## Ag2SiO5 [I41/a, #88]
DFT-r2SCAN results
volume: 12.7 Å³/atom

## Cu3O4 [P21/c, #14]
DFT-r2SCAN results
volume: 10.1 Å³/atom

## Cs4OI2 [I4/mmm, #139]
DFT-r2SCAN results
volume: 47.4 Å³/atom

## LiBa2Ti5O13 [Cm, #8]
r²SCAN+U results
volume: 13.0 Å³/atom

## Fe5AsN4 [Pmm2, #25]
r²SCAN+rVV10 results
volume: 11.6 Å³/atom

## SrAu4S3 [P2/m]
DFT-r2SCAN results
volume: 24.2 Å³/atom

## Sr3SnO4 [Cm, #8]
DFT-r2SCAN results
volume: 17.2 Å³/atom

## Gd2Ni2O5 [P21/m]
DFT-r2SCAN results
volume: 11.9 Å³/atom

## Ga2HfTaN5 [Pmn21, #31]
DFT-r2SCAN results
volume: 11.8 Å³/atom

## FeCo5Al6As2 [Cm]
DFT-r2SCAN results
volume: 14.1 Å³/atom

## Na2LaTi2RuO9 [P-3c1, #165]
r²SCAN+U results
volume: 11.4 Å³/atom

## Er2LuC2 [P3m1, #156]
DFT-r2SCAN results
volume: 19.2 Å³/atom